First-principles data

compound	symmetry	system	functional	remark	result
amorphous In-Ga-Zn oxide (In:Ga:Zn = 2:1:1)	-	Zn atom (bonded to 4 O; 3.61 Å from the defect) at an O vacancy (charge +2; the missing O was bonded to 3 In and 1 Zn; nearest metals In at 2.4 Å, Zn at 2.5 Å, In at 2.6 Å, In at 2.6 Å and In at 3.4 Å)	r²SCAN	such values missed their lab check; a learned potential made the glass	quadrupole coupling C_Q of ⁶⁷Zn 25.2 MHz; field-gradient asymmetry η 0.88
wurtzite AlN	P63mc	Si on N's site, net spin 2 μB at charge +3 and 3 μB at charge +2	r²SCAN	one charge is never the lowest (negative U); the spin is unsure; a lower electronic state was found; one vibration describes it poorly; such values missed their lab check	Huang Rhys factor (charge +3, from the geometry of charge +2) 23; effective phonon energy (charge +3, along the +3/+2 configuration coordinate) 51 meV; Huang Rhys factor (charge +2, from the geometry of charge +3) 40; effective phonon energy (charge +2, along the +3/+2 configuration coordinate) 54 meV; emission width at 0 K (electron capture at charge +3) 0.43 eV